- the reaction SiH3CH3* → CH3* + SiH3* on Si-terminated TaSi2(10-12) precovered with 15.7 F per nm², 1.53 nm² cell: harmonic transition-state theory on optB88-vdW//rev-vdW-DF2 (remark: the same calculation in rev-vdW-DF2 missed its lab check on clean surfaces' barriers; the layer has a lower arrangement that the search missed; the barrier may be too high, as the path starts above the reactants' lowest state; the surface itself rearranges; counts from the reactant's rearranged layer; the top may be too high, as its layer is in a higher form than the reactant's; the search may have missed a lower arrangement of the layer; may include a further rebuilding of the surface) log10 of the reaction probability per collision from the gas (300 °C, if the layer doesn't block it) -16.2
- elementary step Si2H6* → SiH3SiH2* + H* on the Si-terminated (210) surface of TiSi (cell with b < c < a): harmonic transition-state theory on RPBE//rev-vdW-DF2 (remark: the barrier may be far too high, as the path may not begin at the reactant's lowest pose; no saddle, as the path falls straight to the products) log10 of the reaction probability per collision from the gas (300 °C) -1.0
- the reaction Sc(Me-amd)3* → Sc(CH3NC(CH3)NCH2)(Me-amd)2* + H* on Al/Sc-terminated Al3Sc(111) precovered with 2.0 Me-amd per nm², 2.03 nm² cell, Me-amd: N,N'-dimethylacetamidinate: harmonic transition-state theory on RPBE//rev-vdW-DF2 (remark: the layer rearranges into a higher form than its reference, and a lower one may exist; any barrier to entering the layer is left out; may be too fast, as any rise to the separated fragments isn't counted) log10 of the reaction probability per collision from the gas (300 °C, if the layer doesn't block it) -42.1
- I loss from NbI5* to give NbI4* and I* on the Si-terminated (10-12) facet of NbSi2 already carrying 9.8 H adatoms per nm², slab cell with a surface area of 1.53 nm²: harmonic transition-state theory on RPBE//rev-vdW-DF2 (remark: the surface itself rearranges; the layer rearranges into a higher form than its reference, and a lower one may exist; any barrier to entering the layer is left out; may be too fast, as any rise to the separated fragments isn't counted) log10 of the reaction probability per collision from the gas (300 °C, if the layer doesn't block it) -7.3
- reaction Ir(EtCp)(chd)* → Ir(cyclo[CH2CHCHCHCHCH])(EtCp)* + H* on Ir(100), chd: 1,3-cyclohexadiene: harmonic transition-state theory on rev-vdW-DF2 (remark: this method missed its lab check on barriers) log10 of the reaction probability per collision from the gas (300 °C) 0.0
- cleavage of Si2H6* into SiH3SiH2* + H* on a tetragonal MoSi2(112) slab terminated by Si and pre-covered by 4.0 PF3 per nm², slab cell with a surface area of 1.24 nm²: harmonic transition-state theory on rev-vdW-DF2 (remark: this method missed its lab check on clean surfaces' barriers; the layer has a lower arrangement that the search missed; the surface itself rearranges; counts from the reactant's rearranged layer; the top may be too high, as its layer is in a higher form than the reactant's; the search may have missed a lower arrangement of the layer) log10 of the reaction probability per collision from the gas (300 °C, if the layer doesn't block it) -3.7
- CH3CH2I* → C2H5* + I* on Ru(0001) precovered with 4.9 × 10¹⁴ C2H5 cm⁻², slab cell with a surface area of 1.02 nm²: harmonic transition-state theory on r2SCAN+rVV10//rev-vdW-DF2 (remark: the same calculation in rev-vdW-DF2 missed its lab check on clean surfaces' barriers; the layer has a lower arrangement that the search missed; the program warned about an electronic state; the search may have missed a lower arrangement of the layer; any barrier to entering the layer is left out) log10 of the reaction probability per collision from the gas (300 °C, if the layer doesn't block it) 0.0
- reaction of 1,3-cyclohexadiene (chd*) to cyclo[CH2CHCHCHCHCH]* + H* on F-covered Mo(110) with 10.7 F per nm², 1.12 nm² cell, chd: 1,3-cyclohexadiene: harmonic transition-state theory on optB88-vdW//rev-vdW-DF2 (remark: the same calculation in rev-vdW-DF2 missed its lab check on clean surfaces' barriers; the layer has a lower arrangement that the search missed; the layer rearranges into a higher form than its reference, and a lower one may exist; any barrier to entering the layer is left out; may be too fast, as any rise to the separated fragments isn't counted) log10 of the reaction probability per collision from the gas (300 °C, if the layer doesn't block it) 0.0
- RhCl(CO)<sub>2</sub>* → RhCl(CO)* + CO* on Rh(211) precovered with 7.5 O atoms/nm², 1.07 nm² cell: harmonic transition-state theory on r2SCAN+rVV10//rev-vdW-DF2 (remark: the same calculation in rev-vdW-DF2 missed its lab check on clean surfaces' barriers; the barrier may be too high, as the path starts above the reactants' lowest state; the layer rearranges into a higher form than its reference, and a lower one may exist; the slab's lower magnetic state isn't used; may be too fast, as any rise to the separated fragments isn't counted) log10 of the reaction probability per collision from the gas (300 °C, if the layer doesn't block it) 0.0
- reaction Al(C2H5)3* → Al(C2H5)2* + C2H5* on Al-terminated γ-TiAl(110) precovered with 7.3 Br per nm², slab cell with a surface area of 1.37 nm²: harmonic transition-state theory on optB88-vdW//rev-vdW-DF2 (remark: the same calculation in rev-vdW-DF2 missed its lab check on clean surfaces' barriers; the layer has a lower arrangement that the search missed; the saddle has no imaginary mode on a rigid slab; the surface itself rearranges; may include a further rebuilding of the surface; any barrier to entering the layer is left out; the saddle is mainly another motion than the bond's breaking; may be too fast, as any rise to the separated fragments isn't counted) log10 of the reaction probability per collision from the gas (300 °C, if the layer doesn't block it) 0.0
- reaction Ni(tmeda)Cl2* → Ni(tmeda)Cl* + Cl* on Ni/Si-terminated NiSi(111) precovered with 2.6 H per nm², 1.54 nm² cell, tmeda: tetramethylethylenediamine: harmonic transition-state theory on r2SCAN+rVV10//rev-vdW-DF2 (remark: the same calculation in rev-vdW-DF2 missed its lab check on clean surfaces' barriers; any barrier to entering the layer is left out; may be too fast, as any rise to the separated fragments isn't counted; may be bound too weakly, as this method favours another spin) log10 of the reaction probability per collision from the gas (300 °C, if the layer doesn't block it) 0.0
- the reaction RuCl4* → RuCl3* + Cl* on Ru/Si-terminated CsCl-type RuSi(110) precovered with 16.5 Ru per nm², 0.97 nm² cell: harmonic transition-state theory on RPBE//rev-vdW-DF2 (remark: the program warned about an electronic state; may be too fast, as any rise to the separated fragments isn't counted) log10 of the reaction probability per collision from the gas (300 °C) 0.0
- surface reaction SiH2I2* → SiHI2* + H* on silicon-terminated NiSi2(111) precovered with 7.8 CO/nm², slab cell with a surface area of 1.15 nm²: harmonic transition-state theory on RPBE//rev-vdW-DF2 (remark: the layer has a lower arrangement that the search missed; the surface itself rearranges; counts from the reactant's rearranged layer; the top may be too high, as its layer is in a higher form than the reactant's; the layer is metastable) log10 of the reaction probability per collision from the gas (300 °C, if the layer doesn't block it) -16.5
- reaction Ni(tmeda)Cl2* → NiCl2* + tmeda* on Al/Ni-terminated NiAl(110) precovered with 6.1 Cl per nm², 1.64 nm² cell, tmeda: tetramethylethylenediamine: harmonic transition-state theory on r2SCAN+rVV10//rev-vdW-DF2 (remark: the same calculation in rev-vdW-DF2 missed its lab check on clean surfaces' barriers; the barrier may be too high, as the path starts above the reactants' lowest state; the search may have missed a lower arrangement of the layer; the path may rise further; any barrier to entering the layer is left out; only an estimate, as no saddle converged; may be too fast, as any rise to the separated fragments isn't counted; may be bound too weakly, as this method favours another spin) log10 of the reaction probability per collision from the gas (300 °C, if the layer doesn't block it) 0.0
- reaction AlH3(N(CH3)3)* → AlH2(N(CH3)3)* + H* on Al-terminated RuAl(100) precovered with 2.5 (EtCp) per nm², slab cell with a surface area of 1.61 nm²: harmonic transition-state theory on rev-vdW-DF2 (remark: this method missed its lab check on clean surfaces' barriers; the layer rearranges into a higher form than its reference, and a lower one may exist; the search may have missed a lower arrangement of the layer; any barrier to entering the layer is left out; may be too fast, as any rise to the separated fragments isn't counted) log10 of the reaction probability per collision from the gas (300 °C, if the layer doesn't block it) -4.1
- reaction AlH(CH3)2* → AlH(CH3)* + CH3* on Al-terminated θ-CuAl2(001) precovered with 3.8 (Cp) per nm², slab cell with a surface area of 1.83 nm²: harmonic transition-state theory on rev-vdW-DF2 (remark: this method missed its lab check on clean surfaces' barriers; the barrier may be far too high, as the path may not begin at the reactant's lowest pose; the saddle has no imaginary mode on a rigid slab; the surface itself rearranges; the layer rearranges into a higher form than its reference, and a lower one may exist; the search may have missed a lower arrangement of the layer) log10 of the reaction probability per collision from the gas (300 °C, if the layer doesn't block it) -11.6